DFT results

Formula	Symmetry	System	Theory	Remark	Result
monoclinic ZrO2	P21/c	Al on Zr's site next to La on Zr's site, charge -1, spin 1/2, about C1 symmetry, nucleus: O with 1 O at 2.12 Å and 3 Zr at 2.13 to 2.17 Å, 2.12 Å from the atom with the most spin	DD-PBE0 on HSE06 geometries	this charge is never the stable one	isotropic ¹⁷O hyperfine coupling a -69.0 MHz; axial ¹⁷O hyperfine coupling b (A∥ = a + 2b) -76.3 MHz; quadrupole coupling eQVzz/h of ¹⁷O -6.40 MHz; net spin on the atom (in its Voronoi cell) 0.465 electrons
alpha-Al2O3	R-3c	Mg on Al's site next to N on O's site, charge +1, spin 1/2, about C1 symmetry, nucleus: O with 4 Al at 1.83 to 2.00 Å, 2.44 Å from the atom with the most spin	HSE06	-	isotropic ¹⁷O hyperfine coupling a -6.79 MHz; axial ¹⁷O hyperfine coupling b (A∥ = a + 2b) -7.67 MHz; quadrupole coupling eQVzz/h of ¹⁷O 2.75 MHz; field-gradient asymmetry η 0.17; net spin on the atom (in its Voronoi cell) 0.041 electrons; net s spin on the atom (in its PAW sphere) 0.001 electrons